r2SCAN predicts that rhombohedral AsF6In (R-3) has an electrons per atom (filled shells, In 5s) of 1.9, a band centre from the valence band top (filled shells, In 5s) of -0.40 eV, an electrons per atom (filled shells, In 5p) of 0.3, a band centre from the valence band top (filled shells, In 5p) of -4.59 eV, an electrons per atom (filled shells, As 4s) of 0.6 and a band centre from the valence band top (filled shells, As 4s) of -10.77 eV.
r2SCAN predicts that tetragonal Ba3Rh4Si16 (I4/mmm) has an electrons per atom (filled shells, Ba 5p) of 5.9, a band centre from the Fermi level (filled shells, Ba 5p) of -13.25 eV, an electrons per atom (filled shells, Rh 4d) of 8.5, a band centre from the Fermi level (filled shells, Rh 4d) of -3.40 eV, an electrons per atom (filled shells, Si 3p) of 2.8 and a band centre from the Fermi level (filled shells, Si 3p) of -3.71 eV.